Simulation summary

the CFBr2⁺ + F + 2e⁻ channel in electron ionization of gaseous CF2Br2 was studied in r²SCAN-D4//ωB97X-D3(BJ), where its thermochemical threshold energy at 0 K equals 12.74 eV.

Within r²SCAN-D4//ωB97X-D3(BJ), the electron-attachment-induced cleavage of vapor-phase MoOBr into neutral MoBr and the atomic oxygen anion (remark: not checked against measurements) is found to have a thermochemical threshold energy at 0 K of 4.75 eV.

the ReOCl⁺ + O + 2e⁻ channel in electron ionization of gaseous ReO2Cl was studied in r²SCAN-D4//ωB97X-D3(BJ) (remark: not checked against measurements), where its thermochemical threshold energy at 0 K equals 15.85 eV.

Within PBE0-D3(BJ)//ωB97X-D3(BJ), the EI fragmentation GeH2(NH3) + e⁻ → [NH3]⁺ + GeH2 + 2e⁻ (gas phase) (remark: not checked against measurements) is found to have a thermochemical threshold energy at 0 K of 10.99 eV.

Within PBE0-D3(BJ)//ωB97X-D3(BJ), the gas-phase dissociative electron attachment e⁻ + nBuSH → CH2CH2SH⁻ (as loosely held pieces) + C2H5 (parent molecule: 1-butanethiol) (remark: not checked against measurements) is found to have a thermochemical threshold energy at 0 K of 1.76 eV.

the gas-phase dissociative ionization e⁻ + InMe(OAc) → InMe⁺ + OAc + 2 e⁻ was studied in ωB97M-V//ωB97X-D3(BJ) (remark: not checked against measurements), where its thermochemical threshold energy at 0 K equals 10.36 eV.

the gas-phase dissociative ionization e⁻ + ZrCl(OEt) → ZrCl + OEt⁺ (rearranged) + 2 e⁻ was studied in CCSD(T)//ωB97X-D3(BJ) (remark: not checked against measurements; a ground state's spin is unsure), where its thermochemical threshold energy at 0 K equals 11.77 eV.

Within ωB97M-V//ωB97X-D3(BJ), the gas-phase dissociative ionization e⁻ + AlMe(nPr) → Al(nPr) + CH3⁺ + 2 e⁻ (remark: not checked against measurements) is found to have a thermochemical threshold energy at 0 K of 11.55 eV.

the gas-phase dissociative electron attachment e⁻ + Sn(OH)3 → Sn(OH)2⁻ + OH was studied in B2GP-PLYP-D3(BJ)//ωB97X-D3(BJ) (remark: not checked against measurements), where its thermochemical threshold energy at 0 K equals 1.22 eV.

electron-impact ion-pair formation from gas-phase MoOFCl giving MoFCl⁺ and O⁻ was studied in ωB97M-V//ωB97X-D3(BJ) (remark: not checked against measurements), where its thermochemical threshold energy at 0 K equals 13.87 eV.

the gas-phase dissociative electron attachment e⁻ + Mo(CO)2(CNMe) → Mo(CO)2 + CNMe⁻ (as loosely held pieces) (CNMe: methyl isocyanide) was studied in CCSD(T)//ωB97X-D3(BJ) (remark: not checked against measurements; some of this molecule's thresholds have a large triples correction; a ground state's spin is unsure), where its thermochemical threshold energy at 0 K equals 2.71 eV.

the gas-phase electron-impact dissociative ionization SiOCl2 + e⁻ → Cl⁺ + SiOCl + 2e⁻ was studied in PBE0-D3(BJ)//ωB97X-D3(BJ) (remark: not checked against measurements), where its thermochemical threshold energy at 0 K equals 17.22 eV.

the gas-phase dissociative ionization e⁻ + Rh(EtCp)(C2H4) → Rh(C2H4) + EtCp⁺ + 2 e⁻ was studied in PBE0-D3(BJ)//ωB97X-D3(BJ) (remark: not checked against measurements; a ground state's spin is unsure), where its thermochemical threshold energy at 0 K equals 10.97 eV.

Within ωB97M-V//ωB97X-D3(BJ), the gas-phase dissociative electron attachment e⁻ + Se(OH)(OEt) → Se(OH)⁻ + OEt (remark: not checked against measurements; a structure keeps a stray imaginary mode) is found to have a thermochemical threshold energy at 0 K of 0.64 eV.

Within ωB97M-V//ωB97X-D3(BJ), the gas-phase dissociative electron attachment e⁻ + VO(NH2) → VO + NH2⁻ (remark: not checked against measurements) is found to have a thermochemical threshold energy at 0 K of 2.76 eV.

the gas-phase dissociative electron attachment e⁻ + Mo(NtBu)F2 → MoF2⁻ + NtBu was studied in PBE0-D3(BJ)//ωB97X-D3(BJ) (remark: not checked against measurements; a ground state's spin is unsure), where its thermochemical threshold energy at 0 K equals 3.38 eV.